Crystal & Space group & System & Functional & Remark & Result \\
\hline
Lu4Al2O9 & P21/c & (20-1) surface & r2SCAN+rVV10 & - & surface energy γ 1.6 J/m^2 \\
cubic Cs$_3$SbS$_3$ & P2$_1$3 & - & r2SCAN+rVV10 & - & ρ$_{calc}$ 3.84 g/cm3; E$_{compound}$ − E$_{competing}$ phases -85 meV per atom; crystal binding energy relative to isolated atoms 3.23 eV/atom \\
orthorhombic ZrBi & Cmcm & - & Eliashberg theory (on r2SCAN's linear response, with PBEsol's spin-orbit correction) & - & electronic heat capacity coefficient calculated with r2SCAN, after any correction for spin-orbit interaction 4.59 mJ/(mol K²); anisotropic Migdal–Eliashberg critical temperature T$_c$ (r²SCAN, SOC-corrected where applicable) 0.8 K; electron-phonon mass enhancement parameter λ 0.46; T$_c$ (isotropic Migdal–Eliashberg) 0.6 K; intrinsic London penetration depth from r²SCAN, with any correction for spin-orbit coupling 131 nm; clean-limit coherence length (r2SCAN, with any SOC correction) 367 nm \\
tetragonal MgCdSe$_2$ & P$\bar{4}$m2 & - & r2SCAN, of the electrons alone, at long wavelengths & - & optical birefringence 0.012; refraction index 2.275 \\
hexagonal LuGaO$_3$ & P6$_3$cm & - & r2SCAN+rVV10 & - & total magnetic moment per atom 0.0 μB per atom \\
tetragonal LiNdSb$_2$ & P4/nmm & - & r2SCAN, with independent particles & - & extinction coefficient k of the film at 248 nm 2.29; refractive index n of the film at 248 nm 1.92 \\
K2Sn3O7 & Pnma & - & HSE06 & - & calculated electronic band gap 3.6 eV \\
Ca3FeMgNaO14Si4 & P1, #1 & - & r2SCAN+U & the magnetic order is undecided & largest local moment 3.82 μB; volume magnetization μ$_{0M}$ 0.19 T; E(lowest non-FM order) − E(FM) 0.0 meV per magnetic atom \\
monoclinic Ag$_2$CdSiTe$_3$S & Cm & gap: own, wavelength: 589, thickness: 500 & r2SCAN with independent particles and HSEsol's gap, where absorption reaches 1 per μm & by direct transitions alone, 0.28 eV above the indirect gap & E(α = 1 μm⁻¹) 1.43 eV \\
orthorhombic CaGaO(BO$_3$) & Ccc2 & - & r2SCAN & - & calculated electronic band gap 4.7 eV \\
trigonal Ni$_4$Ta$_2$O$_9$ & P$\bar{3}$c1 & - & Boltzmann equation in r2SCAN+U & - & proportion of κ$_{lat}$ due to intermode phonon tunnelling at 600 K (Boltzmann transport, r²SCAN+U) 15.78 %; mean relative phonon linewidth at 600 K (BTE, r2SCAN+U) 4.87 % \\
Ca2Pt7HgP3 & I-4m2 & - & r2SCAN & - & shear modulus of elasticity 47 GPa; Young's modulus (Y) 128 GPa \\
pseudowollastonite-type SrGeO3 & C2/c & - & HSE06 & - & HSE06 lattice thermal conductivity in the a direction at 300 K from the phonon BTE 1.50 W/mK; bb component of the lattice thermal conductivity tensor at 300 K (BTE with HSE06 force constants) 1.42 W/mK; HSE06 lattice thermal conductivity κ$_{lat}$ in the c direction at 300 K from the phonon Boltzmann equation 1.90 W/mK; MFP below which phonons contribute 50% of κ$_{lat}$ at 300 K (HSE06, BTE) 22.9 nm; isotropic average of κ$_l$ at 300 K in the absence of isotopic disorder (HSE06 Boltzmann transport calculation) 1.66 W/mK; four-phonon scattering fraction for heat-carrying phonons at 300 K (BTE, HSE06) 11.0 % \\
monoclinic Sc$_5$Ge$_2$ & C2/c & (20$\bar{1}$) surface plane & r2SCAN & - & work function 3.5 eV \\
Mg2Si & Fm-3m & - & AMSET without the carriers' screening of phonons (r2SCAN's bands fitted to HSE06's, with spin-orbit coupling) & - & relative contribution of polar optical phonons to hole scattering in the pure crystal at 900 K 86 %; p-type power factor anisotropy at 900 K (AMSET, best-axis peak over worst-axis value at the same doping) 1.0; maximum p-type power factor along the best axis at 900 K from AMSET 72.9 μW/(cm K²); electrical conductivity σ computed with AMSET for 10¹⁹ cm⁻³ hole doping at 900 K 69 S/cm; hole drift mobility μ computed using AMSET at a carrier density of 10¹⁹ cm⁻³ and 900 K 32 cm²/Vs \\
rhombohedral Ho$_2$FeAl$_3$ & R$\bar{3}$m & (12$\bar{3}$2) surface plane & r2SCAN+rVV10 & - & surface energy γ 1.7 J/m^2 \\